1. Sc2ZrRu3Ge3 (scandium zirconium ruthenium germanide) (Amm2, #38): DFT-r2SCAN modulus of rigidity (G) 90.8 GPa, Young's modulus E 231 GPa, ν 0.27, crystallographic density Dx 7.96 g/cc, incompressibility K 168 GPa, universal elastic anisotropy index 0.41
2. Hf2TiPd3 intermetallic (Cmmm, #65): DFT-r2SCAN 5d-projected electron count per Hf site in the occupied bands 2.9, Hf 5d-band center vs. EF (occupied states) -2.84 eV, 3d-projected electron count per Ti site in the occupied bands 2.8, Ti 3d-band center vs. EF (occupied states) -1.37 eV, 4d-projected electron count per Pd site in the occupied bands 9.2, Pd 4d-band center vs. EF (occupied states) -3.92 eV
3. BaAlSn3 intermetallic (I4mm, #107): DFT-r2SCAN reflectivity (450 nm) 63 %, reflectivity (550 nm) 58 %, reflectivity (633 nm) 57 %, reflectivity (650 nm) 58 %
4. ScIn2Se4 (scandium indium selenide) (R-3m, #166): r2SCAN+rVV10 (remark: metallic, and in good metals electrons carry most of the heat) bulk-to-shear modulus ratio 4.44, longitudinal sound velocity vL 3.00 km/s, shear wave velocity 1.25 km/s, average elastic wave velocity vm 1.41 km/s, TD 139 K, minimum lattice thermal conductivity κ_min 0.34 W m-1 K-1
5. Sr2MnPt4Ga3 intermetallic (P-4m2, #115): DFT-r2SCAN calculated electronic band gap Eg with SOC included 0.00 eV
6. LiNbO3 (Amm2): DFT-r2SCAN mean Bader atomic volume of lithium 3.8 Å³, mean Bader atomic volume of niobium 9.2 Å³, mean Bader atomic volume of oxygen 15.6 Å³
7. FeVO4 (iron vanadium oxide) (Pnc2, #30): r2SCAN+U energy above hull (E_hull) 33 meV/atom, crystallographic density Dx 4.70 g/cc [measured: FeVO4 (P-1): density = 3650 kg/m³]
8. KCeSiS4 (P2_1/m, #11): r2SCAN+rVV10 shifted to the HSE06 gap index of refraction at 589 nm almost perpendicular to the ab-plane 2.03, n (E ∥ b, λ = 589 nm) 2.08, refractive index for 589 nm light polarised at an angle of 4° to the a-axis 2.10
9. NbMo intermetallic (Pm-3m, #221): DFT-r2SCAN formation energy from the elements -0.13 eV/atom
10. Y3RhPt2In3 intermetallic (P-62m, #189): DFT-r2SCAN D(EF) with spin-orbit interaction 0.74 per eV per atom
11. LiVF4 (lithium vanadium fluoride) (P2_1/c, #14): r2SCAN+U magnetization 0.36 T
12. Zr4Cu3 intermetallic (I4/mmm, #139): DFT-r2SCAN bare intraband plasma frequency ħω_p 3.91 eV, lowest principal unscreened plasma frequency 3.20 eV, lowest plasmon energy 15.16 eV, solar absorptance of an opaque sample 40 %, visible light transmittance of a 10 nm film 17 %, hyperbolic window width 0.00 eV